- Pb3HfZrTiO9 (P3m1): DFT-PBEsol formation enthalpy -2.54 eV per atom
- cuprite (dicopper oxide): DFT (LDA) (remark: doubtful: it includes the strain energy of another functional's geometry) formation enthalpy -0.46 eV per atom; vs measured: formation enthalpy -40.3 kcal/mol (cuprite, 298 K)
- TiZr2Se6 (C2/m): r2SCAN+rVV10 (remark: doubtful: it includes the strain energy of another functional's geometry) formation enthalpy -1.47 eV per atom
- AlGa2InAs2N2 (Cm): DFT-r2SCAN formation enthalpy -0.33 eV per atom
- ordered Sn2.5Ge0.5N4 (Pm): PET-OMAD-S (machine-learned potential) formation enthalpy 0.16 eV per atom
- IrRu (P-6m2): DFT-PBEsol formation enthalpy -0.03 eV per atom
- β-trilithium vanadate: DFT-PBEsol formation enthalpy -2.43 eV per atom
- BiBa4Sb (I4mm): vdW-DF-C09 (remark: doubtful: it includes the strain energy of another functional's geometry) formation enthalpy -0.94 eV per atom
- SiC (carborundum) (Cm): DFT-PBEsol formation enthalpy 0.56 eV per atom; vs measured: SiC (phase not stated): formation enthalpy -15 kcal/mol (298 K)
- Hf3ZrSn4S8Se8, sheet: DFT-PBE formation enthalpy -0.86 eV per atom
- Cd3ZnTe2Se2 (Cmm2): PET-OMAD-S (machine-learned potential) formation enthalpy -0.47 eV per atom
- ordered Zn0.25Cd0.75O (P-43m): PBEsol+D3(BJ) (remark: doubtful: it includes the strain energy of another functional's geometry) formation enthalpy -1.06 eV per atom
- Sn3S4Se2 (C2/m): PBE+D3(BJ) formation enthalpy -0.49 eV per atom
- ZrSi2 (Cmcm): DFT-PBEsol formation enthalpy -0.76 eV per atom; vs measured: formation enthalpy -159.4 kJ/mol (orthorhombic, 298 K)
- rhombohedral bismuth triselenide (R-3m), sheet, 1 layer: PBE+D3 (remark: doubtful: it includes the strain energy of another functional's geometry) formation enthalpy -0.33 eV per atom
- Pb3SnCs4Cl12 (Im-3m): DFT-PBEsol formation enthalpy -1.53 eV per atom
- WHfTe8 (P422): DFT-PBEsol formation enthalpy -0.27 eV per atom
- PbSiSn2 (Cm): DFT-PBEsol formation enthalpy 0.21 eV per atom
- zinc-blende iron mononitride (F-43m): MACE-MPA-0 (machine-learned potential) formation enthalpy -0.03 eV per atom
- PbK4O4 (P-1): MACE-MPA-0 (machine-learned potential) formation enthalpy -1.40 eV per atom
- NbP (niobium monophosphide) (I41md): PET-MAD-S 1.6 (machine-learned potential) formation enthalpy -1.11 eV per atom
- chalcopyrite cadmium tin diphosphide: r2SCAN+D3(BJ) (remark: doubtful: it includes the strain energy of another functional's geometry) formation enthalpy -0.16 eV per atom; vs measured: formation enthalpy -89.8 kJ/mol
- ordered Hf0.5Ti0.5Ge (Amm2): PET-MAD-S 1.6 (machine-learned potential) formation enthalpy -0.45 eV per atom
- Hf3Se5Te (R3), sheet, 1 layer: DFT (LDA) (remark: doubtful: it includes the strain energy of another functional's geometry) formation enthalpy -1.19 eV per atom
- chalcopyrite copper gallium selenide: optB86b-vdW (remark: doubtful: it includes the strain energy of another functional's geometry) formation enthalpy -0.45 eV per atom; vs measured: formation enthalpy -316.6 kJ/mol
- epsilon-FeSi-type nickel monosilicide: DFT-r2SCAN formation enthalpy -0.37 eV per atom; vs measured: NiSi (Pnma): formation enthalpy -85.9 kJ/mol
- Ir2CoPdSi8 (Cmmm): DFT-PBE (remark: doubtful: it includes the strain energy of another functional's geometry) formation enthalpy -0.41 eV per atom
- InAlGa2O6 (Cm): PBEsol+D3(BJ) (remark: doubtful: it includes the strain energy of another functional's geometry) formation enthalpy -2.09 eV per atom
- skippenite (Bi2Se2Te): MACE-MPA-0+D3(BJ) (machine-learned potential) formation enthalpy -0.36 eV per atom; vs measured: formation enthalpy -128 kJ/mol
- Li2TiSiO5 (P4/nmm): DFT-PBE (remark: doubtful: it includes the strain energy of another functional's geometry) formation enthalpy -2.71 eV per atom
- In6Se5S (Cm): DFT (LDA) (remark: doubtful: it includes the strain energy of another functional's geometry) formation enthalpy -0.53 eV per atom
- Ge3Sn2SiN8 (R-3m): DFT-PBE formation enthalpy 0.03 eV per atom